Calculated properties

With MACE-MPA-0 (machine-learned potential), we obtain for ordered Mg0.5Zn0.5O (P3m1) (+1% isotropic strain within the (0001) plane) (remark: without LO-TO splitting) a highest zone-center phonon frequency of 497 cm⁻¹.
Calculations on ordered Si0.25Ge0.75 (P-4m2) (+2.4% isotropic strain within the (001) plane) with SevenNet-l3i5 (machine-learned potential) (remark: without LO-TO splitting) yield a highest zone-center phonon frequency of 327 cm⁻¹.
With MACE-MPA-0 (machine-learned potential), we obtain for LaO6RuSr2 (R-3) (remark: not the ground state; without LO-TO splitting) a highest zone-center phonon frequency of 691 cm⁻¹.
Calculations on MoS10Sn4 (P-3m1) with rVV10 (remark: without LO-TO splitting) yield a highest zone-center phonon frequency of 346 cm⁻¹.
With PET-MAD-S 1.6 (machine-learned potential), we obtain for a freestanding sheet of SSeSn (under an in-plane biaxial strain of -1.6%) (remark: without LO-TO splitting) a highest zone-center phonon frequency of 342 cm⁻¹.
With GGA-PBE, we obtain for HfN2V (P-6m2) (+2.4% isotropic strain within the (0001) plane) (remark: without LO-TO splitting) a highest zone-center phonon frequency of 629 cm⁻¹.
Calculations on AuLi3 (Fm-3m) with SCAN (remark: doubtful; without LO-TO splitting) yield a highest zone-center phonon frequency of 399 cm⁻¹.
Calculations on CoGe2Ni3Si2 (Pm) with PET-OMat-S (machine-learned potential) (remark: without LO-TO splitting) yield a highest zone-center phonon frequency of 393 cm⁻¹.
Calculations on CdHgSeTe (P3m1) with GGA-PBEsol (remark: without LO-TO splitting) yield a highest zone-center phonon frequency of 161 cm⁻¹.
With LDA, we obtain for a freestanding sheet of Mo3S4Se2 (remark: without LO-TO splitting) a highest zone-center phonon frequency of 458 cm⁻¹.
With PET-MAD-S 1.6 (machine-learned potential), we obtain for BIn5N6 (P3m1) (remark: without LO-TO splitting) a highest zone-center phonon frequency of 1214 cm⁻¹.
Calculations on B2 NbRu (Pm-3m) with revPBE (remark: without LO-TO splitting) yield a highest zone-center phonon frequency of 125 cm⁻¹.